Calculated properties

compound & space group & system & functional & distance from Ga to its nearest atom (in the bulk, charge -1) [Å] & Löwdin charge of Ga (in the bulk, charge -1) [e] & Hirshfeld moment of Ga (in the bulk, charge -1) [μB] \\
\hline
GaAs & F4̄3m, #216 & Ga_As at the As core of the perfect 60° dislocation, Burgers vector 1/2⟨110⟩, line along ⟨110⟩, glide plane (111), core structure: glide set, with a 5/7 ring and a single period, one defect per 16.0 Å of line & DFT-r2SCAN & 2.38 & -0.25 & 0.20 \\